DFT results

Q: What does r2SCAN+rVV10//rev-vdW-DF2 give for the reaction 1/2 [ScI3]2(g) + 4 SiHCl3(g) → ScSi(s) + 3 SiCl3I(g) + 1/2 H2(g) + 3 HCl(g) (remark: this method missed its lab check, putting depositions too far uphill)?
A: The electronic reaction energy is 4.05 eV, the reaction free energy with each gas at 1 bar (200 °C) is 2.89 eV, the reaction free energy with each gas at 1 bar (300 °C) is 2.66 eV and the reaction free energy with each gas at 1 bar (400 °C) is 2.44 eV.